Within transition-state theory on ωB97M-V//r2SCAN+rVV10, bis(acetylacetonato)dicarbonylruthenium adsorbed on a full inhibitor layer of (dimethylamino)trimethylsilane (bound by SiMe3(NMe2) + H* → SiC3H9* + C2H7N; 2.8 per nm²) on a-SiO2 with an OH site density of 4.1 sites/nm² (in-plane cell area 1.45 nm², pressure of the gas 10 Pa) (remark: not checked against measurements; one patch of a glass that a learned potential made; the slab has a lower form; with estimated vibrations) is found to have a log10 of the equilibrium fractional coverage by the intact molecule, ignoring reactions (250 °C) of -6.6.